| crystal | symmetry | method | result |
|---|---|---|---|
| neodymium vanadate | I4₁/amd, no. 141 | r2SCAN | rms displacement along one axis at 298 K (Nd) 0.072 Å; rms displacement along one axis at 298 K (V) 0.071 Å; rms displacement along one axis at 298 K (O) 0.101 Å |
| In3SiF7 | Cm | r2SCAN+rVV10 and r2SCAN | mean electronic permittivity 3.86 |